With r2SCAN with spin-orbit coupling, self-consistent, we obtain for CsMnReCl7 [P3m1, no. 156] a self-consistent anisotropy constant K in r2SCAN of 4.15 MJ/m³ and a self-consistent anisotropy energy per magnetic atom in r2SCAN of 3.649 meV.